First-principles data

| formula | space group | functional | result |
|---|---|---|---|
| ordered CoGa0.75Al0.25 | P4/mmm, tetragonal | r2SCAN | unscreened intraband plasma energy 4.38 eV; smallest eigenvalue of the unscreened plasma frequency tensor 3.20 eV; total solar absorptance of an opaque surface 48 %; luminous transmittance of a 10 nm thick film 31 %; ⟨ε2^inter⟩ (800–2500 nm) 22 |
| MgAgIn2 | R-3m, rhombohedral | r2SCAN | unscreened intraband plasma energy 7.27 eV; smallest eigenvalue of the unscreened plasma frequency tensor 5.78 eV; energy of the lowest-lying plasmon 10.48 eV; plasmonic FOM (−Re ε/Im ε) at 633 nm 1.2; total solar absorptance of an opaque surface 18 %; luminous transmittance of a 10 nm thick film 17 % |